DFT results

Formula & Symmetry & Case & Functional & Remark & Result \\
\hline
iridium monosilicide & Pnma, orthorhombic & Cr replacing Ir (CrIr), chemical potentials bounded by the elemental phases or spontaneous vacancy formation, competing compounds not considered & optB86b-vdW on r2SCAN geometries & not checked against measurements & solution energy (Ir-rich, Cr from bulk Cr) 1.06 eV; solution energy (Si-rich, Cr from bulk Cr) -0.23 eV \\
Ti3SiC2 & P63/mmc & Sc on Ti's site, the lowest of the inequivalent sites & RPBE on r2SCAN geometries & not checked against measurements & solution energy (against bulk Sc and bulk Ti) 0.59 eV \\
trinickel silicide & Pm-3m, cubic & Rh replacing Si (RhSi) & PBEsol on r2SCAN geometries & not checked against measurements & solution energy (against bulk Rh and bulk Si) 3.30 eV \\
single Pt atom inserted into an amorphous SiN:H network with 20 at.% H & - & defect charge -1, E_F at mid-gap, mean over cells (lowest-energy site in each) & r2SCAN+rVV10 on r2SCAN geometries & not checked against measurements; the glass is a bond-switching model; the glass settled further in some cells; charge or spin leaves the guest in some cells & solution energy (against bulk Pt) 1.15 eV; solution energy (against a free Pt atom) -4.96 eV \\
pentatitanium trisilicide & P6_3/mcm, hexagonal & interstitial Cd (Cd_{i}) & r²SCAN & not checked against measurements; it pushes an atom of Si off its site & solution energy (against bulk Cd) 2.52 eV \\
titanium monosilicide & Pnma, orthorhombic & Sn replacing Ti (SnTi) & optB86b-vdW on r2SCAN geometries & not checked against measurements & solution energy (against bulk Sn and bulk Ti) 4.65 eV \\
Cu & Fm-3m & interstitial Br, most stable site, Br taken from HBr with release of H2 & PBEsol on rescaled r2SCAN geometries & not checked against measurements; the small cell strains the interstitial, raising its energy & solution energy (without zero-point energy) 5.90 eV; solution energy (with zero-point energy from r2SCAN) 5.91 eV \\
rhodium silicide & Pnma, orthorhombic & interstitial He (He_{i}), He(g) → He at the minimum-energy site, neighbors: 4 Si, 5 Rh & RPBE on rescaled r2SCAN geometries & not checked against measurements & solution energy (without zero-point energy) 3.76 eV; solution energy (with zero-point energy from r2SCAN) 3.89 eV \\